First-principles data

According to optB86b-vdW, FrPbSb (space group C2/m) (remark: doubtful: it includes the strain energy of another functional's geometry) has a formation energy of -0.31 eV/atom.
At the r2SCAN level, a (110)-oriented film of CuGeP$_{2}$ (ca. 8 Å thick, in the ordered crystal's own setting) shows a density of states within about 0.2 eV of the Fermi level of 0.318 states/eV per atom.
At the PBEsol level, Ag substituting for Pd (site 2 of 2) in Co3Pd4Ni (space group P-6m2) (25% Ag) shows a lattice constant a of 2.655 Å, a lattice constant c of 17.00 Å, a mean distance from the doped site to its 12 nearest neighbours of 2.724 Å and a change in volume per atom of 1.733 %.
According to PBEsol, Mg$_{3}$Rh$_{2}$NiIn$_{3}$ (10$\bar{1}$0) (space group P$\bar{6}$2m) (d$_{slab}$ = 19.6 Å) has a calculated band gap of 0.00 eV.
According to PBEsol, B$_{2}$NP (space group Pmn2$_{1}$) has a calculated band gap of 0.18 eV.
At the r2SCAN level, Ga$_\text{Tl}$ (q = 0) (site 1 of 2) in YTl$_{2}$GaI$_{6}$ (space group R3) (30-atom supercell) shows a mean outward shift of the defect site's first shell of neighbours of -0.122 Å and a largest shift of a host atom of 0.225 Å.
At the LDA level, BiSeI (space group P2$_{1}$/m) shows a hole mass (harmonic mean over directions) of 1.753 m_e.
According to HSE06, Sc$_\text{W}$ in a sheet of WSe$_{2}$ (with 25% scandium) has a calculated widest gap near the Fermi level of 0.714 eV and a calculated gap between filled and empty levels of 0.000 eV.
At the r²SCAN+D3(BJ) level, a neutral Cd vacancy (site 2 of 3) in CdS (space group R3m) (24-atom cell, S-rich) shows a formation energy of 2.92 eV.
At the MACE-MPA-0 (machine-learned potential) level, W$_\text{Mn}$ in B2 NiMn (space group Pm$\bar{3}$m) (substituted fraction x = 1/16) shows a substitution energy of 0.80 eV.
At the OFR2 level, Y$_\text{Cr}$ (12-fold site) in A15 Cr (substituted fraction x = 1/32) shows a density of states within about 0.4 eV of the Fermi level of 0.922 states/eV per atom.
According to PET-OMAD-S (machine-learned potential), Si substituting for Al (6-fold site) in Cu2Al3 (space group P-3m1) (1 in 18) has a substitution energy of 0.75 eV.
According to rev-vdW-DF2, As$_{2}$PS$_{6}$ (space group P$\bar{3}$1m) has a bulk modulus of 31 GPa.
At the HSE06 level, V$_\text{Ga}$ (q = 0) in ScNi$_{4}$Ga (space group F$\bar{4}$3m) (24-atom supercell, elemental reference states) (remark: doubtful: it includes the strain energy of another functional's geometry) shows a formation energy of 2.36 eV.
At the r2SCAN level, Fe$_\text{Cu}$ in PdCu$_{4}$In (space group F$\bar{4}$3m) (substituted fraction x = 1/16) shows a lattice constant a of 6.884 Å, a mean distance from the doped site to its 6 nearest neighbours of 2.461 Å and a change in volume per atom of 0.633 %.
According to PBEsol, Cd$_\text{Au}$ in PdAuSn (space group I4mm) (substituted fraction x = 1/9) has a density of states within about 0.4 eV of the Fermi level of 0.366 states/eV per atom.
At the r2SCAN level, CoAl$_{5}$ (space group P3m1) shows a lattice constant a of 2.791 Å and a lattice constant c of 25.96 Å.
At the vdW-DF-C09 level, WPtNi (110) (space group I4mm) (d$_{slab}$ = 5.8 Å) (remark: doubtful: it includes the strain energy of another functional's geometry) shows a surface energy of 3.33 J/m2.
According to HSE06, YCo$_{4}$Sn$_{2}$Ge$_{4}$ (001) (space group I$\bar{4}$2m) (d$_{slab}$ = 8.3 Å) has a calculated band gap of 0.00 eV.
At the r2SCAN level, In$_{3}$Ga$_{3}$P$_{2}$Sb$_{2}$As$_{2}$ (space group C2) shows a density of 5.252 g/cm³, a mean distance to the nearest neighbour of 2.519 Å, a lattice constant a of 17.84 Å, a lattice constant b of 5.957 Å, a lattice constant c of 6.004 Å and a β of the conventional cell of 90.06 °.
At the HSE06 level, Ni$_\text{Cu}$ (4-fold site) in Ca$_{2}$MgCu$_{3}$As$_{4}$ (space group P$\bar{4}$m2) (substituted fraction x = 1/12) shows a density of states within about 0.4 eV of the Fermi level of 0.137 states/eV per atom.
According to OFR2, Ta$_\text{Mo}$ (q = 0) in Ta$_{3}$Mo (space group Fm$\bar{3}$m) (32-atom supercell) has a density of states within about 0.4 eV of the Fermi level of 1.110 states/eV per atom.
At the r2SCAN level, In$_\text{Co}$ in Cu$_{2}$CoSiO$_{5}$ (space group C2/m) (substituted fraction x = 1/4) shows a lattice constant a of 9.461 Å, a lattice constant b of 6.319 Å, a lattice constant c of 7.982 Å, a mean distance from the doped site to its 6 nearest neighbours of 2.174 Å and a change in volume per atom of 2.515 %.
At the r2SCAN level, NbAu$_{4}$ (space group I4/m) shows a lattice constant a of 6.408 Å, a lattice constant c of 4.238 Å, a density of 16.81 g/cm³, a mean distance to the nearest neighbour of 2.844 Å and a shortest distance between two atoms of 2.842 Å.